Simulation summary

Task: estimate the DFT (PBE) result for the (100) face of In3Ga2 (space group I4/mmm) (film thickness 5.1 Å).
Answer: mean NN distance 3.017 Å, vertical distance between the film's topmost and bottommost nuclei 3.538 Å and smallest interatomic separation 2.754 Å

Task: estimate the DFT (PBEsol) result for the (11-20) surface of InAlPSb (space group R3m) (8.4 Å film).
Answer: mean NN distance 2.499 Å, vertical distance between the film's topmost and bottommost nuclei 7.679 Å and smallest interatomic separation 2.357 Å

Q: What does DFT (PBEsol) give for a sheet of Hf2ZrMoSe4Te4?
A: The mean NN distance is 2.666 Å, the out-of-plane distance between the outermost atoms is 3.503 Å, the a-axis lattice constant is 7.337 Å, the lattice parameter b is 12.74 Å, the mean nearest-neighbour (NN) distance of zirconium for a coordination number of 6 is 2.760 Å and the mean nearest-neighbour (NN) distance of molybdenum for a coordination number of 6 is 2.674 Å.

Q: What does rev-vdW-DF2 give for a freestanding sheet of FePTe3 (space group R-3) (1-layer slab)?
A: The mean NN distance is 2.483 Å, the out-of-plane distance between the outermost atoms is 3.020 Å and the a-axis lattice constant is 6.648 Å.

Task: estimate the DFT (PBEsol) result for the (010) face of GeSi2C2Sn (space group Cm) (film thickness 5.2 Å).
Answer: mean NN distance 1.982 Å, vertical distance between the film's topmost and bottommost nuclei 4.570 Å and smallest interatomic separation 1.780 Å

Q: What does DFT (PBE) give for the (110) surface of MnFeNi2 (space group P4/mmm) (5.6 Å film)?
A: The mean NN distance is 2.470 Å, the vertical distance between the film's topmost and bottommost nuclei is 4.141 Å and the smallest interatomic separation is 2.428 Å.

Task: estimate the PBE+D3(BJ) result for a freestanding sheet of BeSiCTe (space group R3m) (2L).
Answer: mean NN distance 2.020 Å, out-of-plane distance between the outermost atoms 9.745 Å and avg. interlayer spacing 6.265 Å

Q: What does DFT (PBE) give for the (110) surface of SiO2 (space group I-4) (12.5 Å film)?
A: The mean NN distance is 1.606 Å, the vertical distance between the film's topmost and bottommost nuclei is 11.99 Å and the smallest interatomic separation is 1.527 Å.

Task: estimate the DFT (PBE) result for the (001) face of CrB-type calcium monosilicide (film thickness 11.7 Å).
Answer: mean NN distance 2.745 Å, vertical distance between the film's topmost and bottommost nuclei 10.22 Å and smallest interatomic separation 2.382 Å

Q: What does DFT-LDA give for the (110) face of HfZrC2 (space group P4/mmm) (film thickness 6.9 Å)?
A: The mean NN distance is 2.249 Å, the vertical distance between the film's topmost and bottommost nuclei is 4.574 Å and the smallest interatomic separation is 2.203 Å.

Q: What does DFT-LDA give for the (11-20) face of CoPt (space group R-3m) (film thickness 8.0 Å)?
A: The mean NN distance is 2.479 Å, the vertical distance between the film's topmost and bottommost nuclei is 6.579 Å and the smallest interatomic separation is 2.388 Å.

Task: estimate the DFT (r2SCAN) result for the (100) face of ZrSiSe (zirconium silicon selenide) (space group P4/nmm) (film thickness 3.6 Å).
Answer: mean NN distance 2.538 Å, vertical distance between the film's topmost and bottommost nuclei 3.245 Å and smallest interatomic separation 2.306 Å